Computed values

We ran PBE on L12 PdCu₃ [Pm-3m] (initial space group: Pm-3m) and found that its density of states within about 0.2 eV of the Fermi level is 0.369 states/eV per atom and its energy relative to the P4/mmm (form 1) structure is 3.14 meV/atom.

We ran LDA on VSnSSe₃ [P3m1] and found that its density of states within about 0.2 eV of the Fermi level is 0.530 states/eV per atom, its spin polarisation near the Fermi level is 73.65 % and its largest spin moment on one atom is 1.172 μB.

We ran LDA on Mg2Ni3Ga [R-3m] (+4.5% uniaxial strain along [1-100]) and found that its density of states within about 0.2 eV of the Fermi level is 0.461 states/eV per atom, its energy relative to the unstrained cell is 14.96 meV/atom and its uniaxial stress, positive in tension is 7.920 GPa.

When intermetallic Ag₂NiSn [Fm-3m] (keeping the Cu₂NiSn lattice) is calculated with PBEsol, the density of states within about 0.2 eV of the Fermi level is 0.358 states/eV per atom, the mean Fermi velocity is 8.993 10⁵ m/s and the largest spin moment on one atom is 0.000 μB.

When intermetallic Cu₅NiSn₂ [Amm2] (-3% biaxial strain parallel to (010), zero out-of-plane strain) is calculated with LDA, the density of states within about 0.2 eV of the Fermi level is 0.362 states/eV per atom and the mean in-plane stress, positive in tension is -13.18 GPa.

We ran PBE on intermetallic Y₃Hf₃CoHg₂ [Amm2] (-1.6% strain applied along the [010] axis) and found that its density of states within about 0.2 eV of the Fermi level is 1.269 states/eV per atom.

When the sodium lithium niobium selenide NaLiNb₂Se₆ [R32] is calculated with LDA (remark: doubtful), the density of states within about 0.2 eV of the Fermi level is 0.208 states/eV per atom.

When alpha-Sn [Fd-3m] (-1% biaxial strain in the (001) plane) is calculated with LDA, the density of states within about 0.2 eV of the Fermi level is 0.075 states/eV per atom.